| formula | symmetry | functional | formation energy [eV per atom] |
|---|---|---|---|
| CsSbS2 | P2_1/c, no. 14 | r²SCAN+rVV10 | -0.89 |